Simulation summary

Q: What does PBEsol give for YSc$_2$InN$_4$ (yttrium scandium indium nitride) (Pmmm)?
A: The softest optical mode frequency at q = 0 (negative if unstable) is 114.3 cm^-1.

Q: What does SevenNet-0 (machine-learned potential) give for ilmenite-type CaPbO3 (R-3)?
A: The softest optical mode frequency at q = 0 (negative if unstable) is 91.03 cm^-1.

Task: estimate the EAM (force field) result for intermetallic Pd$_2$CuAu (P4/mmm).
Answer: softest optical mode frequency at q = 0 (negative if unstable) 84.57 cm^-1

Task: estimate the PBEsol result for AgNi2VS4 (P-42m) (+1.2% uniaxial strain along [110]).
Answer: softest optical mode frequency at q = 0 (negative if unstable) 63.46 cm^-1

Task: estimate the PBEsol result for SrLa2Hg3 (P4/mmm) (+3% shear strain between [100] and [001]).
Answer: softest optical mode frequency at q = 0 (negative if unstable) 39.40 cm^-1

Task: estimate the PBEsol result for NaNCO (R3m).
Answer: softest optical mode frequency at q = 0 (negative if unstable) 115.9 cm^-1, relative permittivity ε$_r$ (electronic contribution, averaged over directions) 2.202, orientationally averaged refractive index in the long-wavelength limit 1.484 and optical anisotropy Δn (n$_e$ − n$_o$) 0.263
Experimentally, it has a refractive index of 1.389 (F5_1 type, at 589 nm, in the basal plane).

Q: What does PBEsol give for strontium silicofluoride (SrSiF$_6$) (Fm$\bar{3}$m)?
A: The softest optical mode frequency at q = 0 (negative if unstable) is -27.70 cm^-1, the relative permittivity ε$_r$ (electronic contribution, averaged over directions) is 1.805, the orientationally averaged refractive index in the long-wavelength limit is 1.343 and the optical anisotropy Δn (n$_e$ − n$_o$) is 0.000.

Task: estimate the PBEsol result for intermetallic TiAlCu$_2$ (P4/nmm).
Answer: softest optical mode frequency at q = 0 (negative if unstable) 92.65 cm^-1, phonon-limited in-plane resistivity ρ$_{ab}$ at 300 K 17.51 μΩ-cm, phonon-limited resistivity along the c axis at 300 K 23.05 μΩ-cm, electron-phonon coupling constant λ 0.331 and electron mean free path λ (300 K) 6.513 nm

Q: What does HSE06 give for InBiSe$_4$ (indium bismuth selenide) (P2/c)?
A: The softest optical mode frequency at q = 0 (negative if unstable) is -29.22 cm^-1.

Task: estimate the MACE-MPA-0 (machine-learned potential) result for BaSrPtSi (R3m).
Answer: softest optical mode frequency at q = 0 (negative if unstable) 58.38 cm^-1

Task: estimate the r2SCAN result for As$_8$Ga$_9$N (P31m) (biaxially strained by +1.6% in the (10$\bar{1}$0) plane) (remark: doubtful: differences from other cells or methods may come from unequal k-meshes, smearings or other settings).
Answer: softest optical mode frequency at q = 0 (negative if unstable) 59.98 cm^-1

Q: What does PET-OMat-S (machine-learned potential) give for As$_3$Ga$_2$In$_2$Sb (P3m1) (biaxially strained by +0.5% in the (0001) plane)?
A: The softest optical mode frequency at q = 0 (negative if unstable) is 31.70 cm^-1.

Q: What does r2SCAN give for ordered In$_{0.4}$Al$_{0.6}$Sb (I$\bar{4}$m2) (pressure: 1 GPa)?
A: The softest optical mode frequency at q = 0 (negative if unstable) is 38.89 cm^-1.

Task: estimate the PBEsol result for Mg6In2N (Fm-3m).
Answer: softest optical mode frequency at q = 0 (negative if unstable) 85.54 cm^-1, electron-phonon coupling constant λ 0.401 and electron mean free path λ (300 K) 9.695 nm

Task: estimate the PBEsol result for Pb2CaSnTe4 (P2/m).
Answer: softest optical mode frequency at q = 0 (negative if unstable) 26.42 cm^-1, lattice thermal conductivity at 300 K, averaged over x, y and z 1.676 W/(m K) and average κ$_L$ at 300 K (isotopically pure) 1.684 W/(m K)

Q: What does PBEsol give for intermetallic SrHfIrAl (F$\bar{4}$3m)?
A: The softest optical mode frequency at q = 0 (negative if unstable) is 110.1 cm^-1.

Task: estimate the SG4 result for Hf2SiO (P63/mmc).
Answer: softest optical mode frequency at q = 0 (negative if unstable) 61.56 cm^-1

Task: estimate the PBEsol result for AlInO$_3$ (aluminum indium oxide) (P6$_3$/mmc).
Answer: softest optical mode frequency at q = 0 (negative if unstable) -174.9 cm^-1

Q: What does PBEsol give for Cs2WOCl5 (I4mm)?
A: The softest optical mode frequency at q = 0 (negative if unstable) is 24.70 cm^-1.

Q: What does HSE06 give for chalcopyrite CGSe (I$\bar{4}$2d) (+0.8% uniaxial deformation along [100])?
A: The softest optical mode frequency at q = 0 (negative if unstable) is 63.67 cm^-1.

Q: What does PBEsol give for YAgS$_2$ (yttrium silver sulfide) (P3m1)?
A: The softest optical mode frequency at q = 0 (negative if unstable) is 66.41 cm^-1, the relative permittivity ε$_r$ (electronic contribution, averaged over directions) is 7.451, the orientationally averaged refractive index in the long-wavelength limit is 2.730 and the optical anisotropy Δn (n$_e$ − n$_o$) is -0.029.

Q: What does PBEsol give for ZnO2 (Pa-3) (-1.5% biaxial strain in the (001) plane)?
A: The softest optical mode frequency at q = 0 (negative if unstable) is 120.6 cm^-1, the relative permittivity ε$_r$ (electronic contribution, averaged over directions) is 4.229 and the orientationally averaged refractive index in the long-wavelength limit is 2.057.

Task: estimate the r2SCAN result for MgPb5ZnTe7 (R3m) (on the lattice of MgCd5ZnTe7).
Answer: softest optical mode frequency at q = 0 (negative if unstable) -39.14 cm^-1

Task: estimate the PBEsol result for AsIn$_6$P$_4$Sb (P3m1).
Answer: softest optical mode frequency at q = 0 (negative if unstable) 25.74 cm^-1, lattice thermal conductivity at 300 K, averaged over x, y and z 8.245 W/(m K), lattice contribution to the thermal conductivity normal to the c axis at 300 K 9.878 W/(m K) and average κ$_L$ at 300 K (isotopically pure) 8.268 W/(m K)